Relaxed structures from a DFT study of the aqueous cleavage of the Si-N bond of SiF3-NHSiH3 (a cluster model of silicon nitride) by HF; 2 further explicit waters

They can include metastable forms and fragments. Learned potentials proposed many of the starting structures.

The reactants' complex (4 F, 9 H, 1 N, 2 O and 2 Si atoms, singlet), relaxed in B3LYP-D4 in a continuum of water:
18
pbc="F F F"
F 1.436 -1.47 -0.687
Si -0.124 -1.718 -0.507
F -0.25 -2.988 0.445
F -0.642 -2.209 -1.933
N -1.005 -0.368 -0.05
Si -2.541 0.232 -0.664
F 0.876 -0.798 2.132
O 1.017 1.952 -0.59
O 2.363 1.031 1.555
H -0.791 -0.076 0.911
H -2.605 1.679 -0.361
H -3.689 -0.455 -0.025
H -2.565 -0.004 -2.123
H 1.524 -0.051 1.908
H 0.321 1.267 -0.595
H 1.468 1.849 -1.443
H 1.964 1.417 0.728
H 3.243 0.71 1.3

The products' complex (4 F, 9 H, 1 N, 2 O and 2 Si atoms, singlet), relaxed in B3LYP-D4 in a continuum of water:
18
pbc="F F F"
F 0.977 -0.179 -1.819
Si 1.728 -1.19 -0.77
F 3.211 -0.477 -1.143
F 2.261 -2.62 -1.351
N -1.756 0.057 0.03
Si -1.53 1.619 -0.902
F 0.217 -1.906 -0.446
O -0.285 0.057 2.383
O 1.859 -0.794 0.843
H -1.357 0.129 1.007
H -0.18 2.095 -0.564
H -2.585 2.514 -0.392
H -1.707 1.292 -2.327
H 0.529 -0.237 1.911
H -0.069 0.932 2.739
H 2.675 -0.324 1.073
H -1.245 -0.745 -0.385
H -2.743 -0.222 0.112

An intermediate (4 F, 9 H, 1 N, 2 O and 2 Si atoms, singlet), relaxed in B3LYP-D4 in a continuum of water:
18
pbc="F F F"
F -0.524 2.593 0.506
Si -0.077 1.283 -0.43
F -0.982 1.764 -1.75
F -1.328 0.319 0.151
N 1.028 0.643 1.058
Si 0.266 -0.437 2.295
F 1.305 2.026 -1.025
O 0.494 -0.258 -1.35
O -1.207 -2.053 -2.088
H 1.412 1.477 1.52
H -0.866 0.283 2.905
H -0.122 -1.693 1.63
H 1.309 -0.701 3.312
H 1.852 0.173 0.663
H -0.199 -0.951 -1.629
H 1.093 -0.105 -2.1
H -2.077 -1.672 -2.293
H -1.377 -2.69 -1.375

An intermediate (4 F, 9 H, 1 N, 2 O and 2 Si atoms, singlet), relaxed in B3LYP-D4 in a continuum of water:
18
pbc="F F F"
F 1.357 1.54 -1.615
Si -0.212 1.019 -1.241
F -0.393 2.299 -0.238
F -0.676 1.259 -2.788
N 0.407 -0.51 -0.658
Si 2.021 -1.108 -1.024
F -1.82 0.539 -0.857
O -2.411 0.017 1.758
O 0.002 -0.481 2.03
H -0.301 -1.25 -0.663
H 2.04 -2.527 -0.589
H 2.35 -1.052 -2.468
H 3.035 -0.355 -0.254
H -2.386 0.273 0.808
H -2.728 0.801 2.236
H -1.045 -0.244 2.026
H 0.482 0.229 2.496
H 0.278 -0.45 1.041

An intermediate (4 F, 9 H, 1 N, 2 O and 2 Si atoms, singlet), relaxed in B3LYP-D4 in a continuum of water:
18
pbc="F F F"
F 1.519 -0.383 -0.571
Si 0.65 0.558 -1.586
F 1.072 2.106 -1.828
F -0.73 0.001 -2.228
N -0.36 1.13 -0.053
Si 0.54 1.647 1.438
F 1.539 0.046 -2.884
O 0.09 -2.898 0.192
O -1.945 -1.105 0.699
H -0.991 1.883 -0.358
H 0.808 0.42 2.21
H -0.339 2.574 2.178
H 1.786 2.312 1.01
H 0.817 -2.292 -0.027
H -0.054 -3.409 -0.62
H -1.268 -1.81 0.554
H -2.133 -1.127 1.65
H -1.001 0.346 0.224
